Calculated properties

* C6Fr2IrLiN6 [Fm-3m, #225]: r2SCAN bulk modulus B 28 GPa
* C2HoNi [Amm2, #38]: r2SCAN bulk modulus B 173 GPa
* C13H12Cl2N4OPb [P-1, #2]: r²SCAN+rVV10 bulk modulus B 20 GPa
* ZrTi2Rh3 [P4/mmm]: r2SCAN bulk modulus B 188 GPa
* MoTa6 [R-3m, #166]: r2SCAN bulk modulus B 211 GPa
* Au2SiSr [Cmcm, #63]: r2SCAN bulk modulus B 70 GPa
* Al2Pd2Pt3 [C2/m, #12]: r2SCAN bulk modulus B 149 GPa
* C2H4N12 [P21/c]: r²SCAN+rVV10 bulk modulus B 15 GPa
* As2Mg2Sr [P-3m1, #164]: r²SCAN+rVV10 bulk modulus B 54 GPa
* Ti3Zn2Ga [Cmmm]: r2SCAN bulk modulus B 118 GPa
* Ba2Mg6Sn3 [P-62m, #189]: r2SCAN bulk modulus B 37 GPa
* AsGaTi4 [P4/mcc, #124]: r2SCAN bulk modulus B 134 GPa